Computed values

Within r²SCAN, Na2Er2B2TeO10 (P21/c) (at 300 K) is found to have a frequency at 50% cumulative lattice thermal conductivity for 100 nm grains of 65 cm^-1 and a frequency at 90% cumulative lattice thermal conductivity for 100 nm grains of 194 cm^-1.
Within r²SCAN, rhombohedral Hf<sub>2</sub>Ru<sub>3</sub>Sb<sub>2</sub> (R3m) (absolute temperature 300 K) is found to have a frequency at 50% cumulative lattice thermal conductivity for 100 nm grains of 88 cm^-1 and a frequency at 90% cumulative lattice thermal conductivity for 100 nm grains of 172 cm^-1.